Calculated properties

orthorhombic Ni3Cr2O8 in C2221 was studied in r2SCAN+U (remark: without LO-TO splitting), where its highest-frequency Γ mode without LO–TO splitting equals 845 cm^-1.

Within r2SCAN + SOC, hexagonal LaZnSn in P63/mmc (remark: The undoped crystal's own electrons and holes change the coefficient by 10 μV/K or more up to 10²⁰ per cm³ at 300 K, up to 10²¹ at 600 K and up to 10²¹ at 900 K, and the second set's often at heavier doping and lower temperature too. Those values, of which some even have their sign reversed, hang on the overlap, and on giving electrons and holes the same relaxation time. r2SCAN can close a real gap. HSE06 gives these bands no gap) is found to have a 300 K intrinsic carrier concentration of 4e+20 cm^-3, a 600 K intrinsic carrier concentration of 4.3e+20 cm^-3 and a 900 K intrinsic carrier concentration of 4.9e+20 cm^-3.

Within r²SCAN, tetragonal Sr(AsF6)2 in I-42d (remark: without LO-TO splitting) is found to have a highest-frequency Γ mode without LO–TO splitting of 752 cm^-1.

Within r2SCAN+U, Ba2CoInO5 in P21 (at 300 K) is found to have a lattice thermal conductivity κ_L in the a direction of 4.3 W/(m·K), a b-direction phonon thermal conductivity k_ph of 2.0 W/(m·K) and a κ_L along c of 1.7 W/(m·K).

Within r²SCAN, monoclinic Y5Nb2O12 in C2/m is found to have a centroid of the Y-projected phonon DOS of 186 cm^-1, a centroid of the Nb-projected phonon DOS of 235 cm^-1 and a centroid of the O-projected phonon DOS of 416 cm^-1.

Within r²SCAN, monoclinic LiBa2Fe2N3 in C2/c is found to have a heat of formation of -0.65 eV/atom.

Within r²SCAN, monoclinic SrMg2Al2N4 in Cm is found to have a largest linear electro-optic coefficient of 2.25 pm/V, a maximum n³r of 24.1 pm/V and a max. EO figure of merit n³r/ε_r (ε_r parallel to the field) of 1.83 pm/V.

rhombohedral Bi2CoAlO6 in R3 was studied in r2SCAN+U (remark: signs depend on the cell's orientation), where its d11 coefficient equals 2.0 pC/N, its d14 coefficient equals -1.5 pC/N, its d15 coefficient equals 50.4 pC/N, its d22 coefficient equals 13.2 pC/N, its d31 coefficient equals 1.6 pC/N and its d33 coefficient equals 17.8 pC/N.